We ran DFT (LDA) on monoclinic ZrO₂ (P21/c) alloyed with Sn at 3.12% of the metal sites (fully relaxed, single Zr₃₁SnO₆₄ SQS) (remark: not checked against measurements) and found that its shortest cell edge in the pseudocubic setting is 5.085 Å, its pseudocubic lattice parameter b_pc, with a_pc ≤ b_pc ≤ c_pc is 5.179 Å and its pseudocubic long-axis length is 5.243 Å. When the reaction OH* + AcOH → OAc* + H2O (AcOH = acetic acid) on amorphous SiO₂ surface bearing 4.1 OH groups per nm² (1.45 nm² periodic slab, gas held at 10 Pa) is calculated with transition-state theory on ωB97M-V//r2SCAN+rVV10 (remark: not checked against measurements; one patch of a glass that a learned potential made; the slab has a lower form), the E_a,des of the gaseous product at 250 °C (Arrhenius) is 0.39 eV and the log10 k_des (k_des in s⁻¹) for the gaseous product at 250 °C is 11.7. We ran DFT-r2SCAN on an excess Zn atom in non-crystalline AlN (net charge 0, mean of per-cell minimum-energy sites) (remark: not checked against measurements; a learned potential made the glass) and found that its solution energy with bulk zinc as the reference state is 1.42 eV and its solution energy (atomic Zn reference) is -0.05 eV. We ran DFT-r2SCAN on S on O's site in InGaZnO4 (P2/m) (with its cations ordered, on the O site with 2 Ga + 2 Zn neighbours at a mean 2.03 Å, net spin 0 μB at charge +2 and 1 μB at charge +1, in a metastable form at charge +2) (remark: one charge is never the lowest (negative U); one charge would lose its carrier to a band; one vibration describes it poorly; from an extrapolated curve; such values missed their lab check) and found that its Huang–Rhys S of the final charge state +2 after a vertical transition at the geometry of charge state +1 is 20 and its Huang–Rhys S of the final charge state +1 after a vertical transition at the geometry of charge state +2 is 140. When a C dopant on an O site (C_{O}) in monoclinic HfO₂ (O site surrounded by 3 Hf atoms averaging 2.08 Å away, m_tot(q = +5) = 1 μB, m_tot(q = +4) = 0 μB) is calculated with DFT-HSE06 (remark: it has rearranged away from the named sites; one charge is never the lowest (negative U); the host also self-traps holes; such energies were too low in their lab check), the vertical optical transition energy for hole ionization at q = +5 is 4.31 eV. We ran DD-r2SCAN on a substitutional Ta atom (Ta_{Si}) in diamond cubic Si (Fd3̄m, no. 227) (net spin moment: 1 μB for charge 0, 2 μB for charge -1) (remark: such values missed their lab check) and found that its vertical emission energy for radiative capture of an electron by the defect in charge state 0 is 0.39 eV, its vertical photoionisation energy for electron release from charge state -1 is 0.46 eV, its E_em for hole capture at q = -1 (vertical, if radiative) is 0.69 eV and its vertical optical transition energy for hole ionization at q = 0 is 0.76 eV. When one He atom on free-standing graphene with a divacancy whose 4 rim atoms are replaced by N (noncovalently adsorbed) is calculated with r2SCAN+rVV10, the distance along the surface normal from the sheet mid-plane is 2.61 Å, the lateral distance from the defect center is 0.54 Å, the net atomic charge of He from Bader analysis is -0.01 e, the distance d(He–N) from the guest He to the sheet's closest N is 3.22 Å, the distance d(He–C) from the guest He to the sheet's closest C is 3.44 Å and the maximum atomic displacement in the sheet is 0.03 Å. We ran r2SCAN+rVV10 on a B atom (in B2H4; bonded to 3 H and B, and to Ru of the surface) of reacted B2H6 (split into B2H4 (on Ru) and 2 × H (on Ru)) on clean RuAl(110) (surface coverage 1.00 nm⁻²) (remark: other products may be lower) and found that its minimum B–H bond length is 1.20 Å, its length of the longest boron–hydrogen bond is 1.36 Å, its r(B-B) is 1.72 Å, its bond length between adsorbate B and surface Ru is 2.32 Å and its z coordinate relative to the highest non-hydrogen atom of the slab without adsorbate is 2.5 Å. We ran HSE06 on r2SCAN geometries on a Ga atom (bonded to 4 O; 3.83 Å from the defect) at interstitial H (charge +1; as a hydroxyl; nearest metals In at 2.6 Å, In at 2.6 Å, Ga at 2.8 Å, In at 2.8 Å and In at 3.2 Å) in amorphous oxide of In and Ga in the atomic ratio 3:1 (remark: such values missed their lab check; a learned potential made the glass; includes a lasting rearrangement of the glass) and found that its ⁷¹Ga quadrupole coupling constant (C_Q) is -11.5 MHz. We ran transition-state theory on rev-vdW-DF2//r2SCAN+rVV10 on the reaction HfCp(NMe2)3 → Hf(C5H5)(NMe2)2* + NMe2* (HfCp(NMe2)3 = (cyclopentadienyl)tris(dimethylamido)hafnium) at a full inhibitor layer of octylphosphonic acid (bound by OctPO3H2 → PC8H18O3* + ½ H2; 5.4 per nm²), less one molecule per cell, on clean tungsten (110) surface (1.48 nm² periodic slab, gas held at 10 Pa) (remark: not checked against measurements; a surface atom is drawn up, over an unknown barrier; from a constrained structure, not a true saddle; the inhibitors move aside, over an unknown barrier; the reference layer relaxed to a lower form; with estimated vibrations) and found that its log10 of the rate constant from the adsorbed state in s⁻¹ at 250 °C is -82.8. We ran ωB97M-V without VV10//ωB97X-D3(BJ) on gaseous GaCl2(NMe3) (name: dichloro(trimethylamine)gallium) and found that its dipole moment μ is 6.39 D. When Mg on In's site next to a vacancy of In in bixbyite In2O3 (Ia-3) (charge -1, spin 1/2, on the In site with 6 O at a mean 2.18 Å and the In site with 6 O at a mean 2.19 Å, about C1 symmetry) is calculated with DD-PBE0 on HSE06 geometries, the total spin population on the In atoms is 0.00 electrons, the total spin population on the Mg atoms is 0.00 electrons and the total spin population on the O atoms is 1.00 electrons.